First-principles data

Ga3PAsSb (P3m1, No. 156); PBEsol (remark: doubtful: it includes the strain energy of another functional's geometry); energy of formation -0.22 eV per atom